{"formula": "the gas-phase ligand exchange MoO2(acac)2 + SiH(CH3)3 → MoH(O)2(acac) + Si(CH3)3(OC(CH3)(CHC(CH3)(O)))", "case": "acac: acetylacetonate", "xc": "ωB97X-D3(BJ)", "length of the reacting Mo–O bond in the first reactant [angstrom]": 2.00, "Mayer bond order of the first reactant's reacting molybdenum–oxygen bond": 0.95, "Mo Hirshfeld charge (first reactant) [e]": 0.93, "length of the silicon–hydrogen bond that reacts in the second reactant [angstrom]": 1.49, "Si–H Mayer bond order in the second reactant (reacting bond)": 0.94, "Si Hirshfeld charge (reactant 2) [e]": 0.36}
{"formula": "lanthanum replacing hafnium paired with a vacancy of oxygen at the 180-degree domain wall on (100) in polar orthorhombic (Pca21) HfO₂", "case": "tetragonal mode flipped across the wall, polar layers aligned, charge state +1, fractional positions (0, 0, 0) and (-0.25, -0.25, 0.25) in the non-polar parent cell, O site of coordination 3, 1 defect per 51 Å² of wall", "xc": "HSE06 on r²SCAN+rVV10 geometries", "remark": "not checked against measurements; the wall slides freely from some places; the wall is held partway through a step, so it depends on the defects' spacing; uncorrected for its images' field, which can attract the wall", "defect–domain-wall binding energy (positive = attractive) [eV]": 1.182}
{"formula": "amorphous oxide of In and Zn in the atomic ratio 1:5", "case": "O atom (neighbours Zn at 1.92 Å (which has 4 O), Zn at 2.01 Å (4 O), Zn at 2.07 Å (4 O), Zn at 2.12 Å (5 O)), sample 6, generated by quenching, no defect introduced", "xc": "r²SCAN ΔSCF", "remark": "not checked against measurements; a learned potential made the glass", "O 1s XPS binding energy shift vs. the mean over O atoms in the defect-free film [eV]": -0.07}
{"formula": "diffusion of the N vacancy along the Σ7 (321)[-111] symmetric tilt grain boundary in rock-salt TiN", "xc": "DFT-PBEsol", "remark": "not checked against measurements", "segregation energy relative to the same defect in bulk TiN (negative = favourable) [eV]": -0.46}
{"formula": "HNMe2 adsorbed on bare 4H-SiC(11-20)", "case": "associative (non-dissociative) adsorption at 0.93 nm⁻²", "xc": "r²SCAN+rVV10", "shortest N_ads–Si_surf bond distance [angstrom]": 1.94, "largest change in carbon-nitrogen bond length on adsorption [angstrom]": 0.037, "largest change in nitrogen-hydrogen bond length on adsorption [angstrom]": 0.016, "largest change in carbon-hydrogen bond length on adsorption [angstrom]": -0.013}
{"formula": "tetragonal STO", "case": "substitutional rhodium impurity at the titanium site (Rh_Ti), spin-polarized, total moment 3 μB at charge state +2 and 2 μB at charge state +1", "xc": "DFT-r2SCAN", "remark": "depends on the cell's size; may include a distortion of the host itself", "ΔQ in the one-dimensional configuration coordinate diagram (+2/+1) [amu^½ Å]": 1.52, "largest shift in atomic position between the relaxed +2 and +1 charge states [angstrom]": 0.07}
{"formula": "HfN (hafnium nitride)", "sg": "Fm3̄m", "case": "rhodium diffusion via vacancies, substitutional on the Hf site, paired with V_Hf", "xc": "DFT-r2SCAN", "remark": "this method missed its lab check", "extrinsic diffusion activation energy (fixed vacancy concentration) [eV]": 2.88}
{"formula": "rhombohedral BTO", "case": "zinc interstitial (Znᵢ), atoms exchanged with reservoirs of the pure elements", "xc": "rev-vdW-DF2 with HSE06 band edges", "remark": "a lower state may be missing; not checked against measurements", "formation energy (E_F = E_g/2) [eV]": 2.49, "equilibrium charge state for a mid-gap Fermi level [e]": 2}
{"formula": "bare W(110)", "case": "surface W atom (bonded to 10 W, and to C and O of the adsorbate; 0.1 Å above the adsorbate-free surface's top heavy atom) beside the adsorbed product of the step Cu(acac)2 → Cu(acac)* + acac*, coverage 0.88 per nm²", "xc": "r²SCAN ΔSCF on r²SCAN+rVV10 geometries", "remark": "its lab check passed, but had no case like this; the product may have lower forms", "W 4f7/2 binding energy (referenced to the Fermi level, calibrated to one measured line) [eV]": 31.44, "ΔE_B(W 4f7/2) relative to the substrate line [eV]": 0.05, "W 4f7/2 XPS shift due to initial-state effects, measured from the substrate's own peak [eV]": 0.17, "ΔBE_final(W 4f7/2) vs. substrate peak [eV]": -0.12}
{"formula": "alpha-quartz silica", "case": "silicon monovacancy neighboring a substitutional sulfur impurity at the oxygen site (V_Si–S_O), charge -1, spin 1/2, about C1 symmetry, nucleus: Si with 4 O at 1.62 to 1.83 Å and 1 S at 2.26 Å, 2.26 Å from the atom with the most spin", "xc": "DD-PBE0 on HSE06 geometries", "remark": "this charge is never the stable one; the isotropic part lacks core polarization", "isotropic ²⁹Si hyperfine parameter A_iso [MHz]": 19.5, "silicon-29 dipolar hyperfine coupling constant (A∥ − A_iso)/2 [MHz]": -1.04}
{"formula": "zinc-blende gallium arsenide", "sg": "F4̄3m", "case": "substitutional boron impurity at the gallium site neighboring an arsenic antisite on the gallium site (B_Ga–As_Ga), charge +1, spin 1/2, about Cs symmetry, nucleus: As with 4 As at 2.49 to 2.65 Å, part of the defect, 2.65 Å from the atom with the most spin", "xc": "r²SCAN on HSE06 geometries", "remark": "the isotropic part lacks core polarization; in a test radical the isotropic part was over 25% off the all-electron value", "isotropic part of the ⁷⁵As hyperfine interaction [MHz]": 2362, "⁷⁵As anisotropic hyperfine constant b (A∥ = a + 2b) [MHz]": -19.1}
{"formula": "wurtzite indium nitride", "sg": "P6₃mc", "case": "substitutional lanthanum impurity at the indium site (La_In), uncharged", "xc": "DFT-HSE06", "La–N distance to the 3 nearest N neighbors [angstrom]": 2.33, "La–N stretching force constant for the 3 nearest N neighbors [eV/Å²]": 6.7, "4th shortest La–N interatomic distance [angstrom]": 2.37, "La–N stretching force constant for the 4th nearest N atom [eV/Å²]": 5.6}
{"formula": "amorphous In-Ga-Zn oxide (In:Ga:Zn = 2:1:2)", "case": "Zn atom (neighbours O at 1.85, 1.86 and 1.99 Å; nearest metal Zn at 2.86 Å; 1.99 Å from the defect) at an O vacancy (charge +2; the missing O was bonded to 3 In and 1 Zn; nearest metals Zn at 2.0 Å, In at 2.2 Å, In at 2.6 Å, Zn at 2.8 Å and In at 3.2 Å)", "xc": "r²SCAN ΔSCF", "remark": "not checked against measurements; a learned potential made the glass; without the cell's charged background, about 0.2 eV higher per unit of positive charge", "Zn 2p XPS binding energy shift vs. the mean over Zn atoms in the defect-free film [eV]": 0.69}
{"formula": "N vacancy with added O near the interface of SiO2 on Si3N4 (model 2)", "case": "d_int = 0.0 Å (in a-Si₃N₄, from interface #1)", "xc": "DFT-r2SCAN", "remark": "one site in one model; shallow levels aren't counted", "stable charge state at the a-Si₃N₄ VBM [e]": 1, "stable defect charge for the Fermi level at the bottom of the conduction band of amorphous Si₃N₄ [e]": -1}
{"formula": "post-reaction complex of the ligand exchange ReCl₅ + SiH(CH₃)₃ → ReHCl₄ + SiCl(CH₃)₃ in the gas phase", "case": "2S+1 = 3", "xc": "r²SCAN-D4//ωB97X-D3(BJ) (ωB97X-V for some structures)", "remark": "not checked against measurements; strong spin-orbit coupling is left out", "H − H(separated reactants) at 298 K [kJ/mol]": -76.0}
{"formula": "interstitial H near the interface of HfO2 on In-terminated InAs(001)", "case": "7.1 Å into the InAs from interface 2, the lower cation-terminated (001) face of InAs against HfO2, bonded to 1 As at charge +1, bonded to 1 In at charge -1", "xc": "HISS", "remark": "one site in one model; its depth differs with its charge; the same calculation in HSE06 missed its lab check", "effective electron correlation energy, U_eff, of the defect in charge state 0 [eV]": -1.05}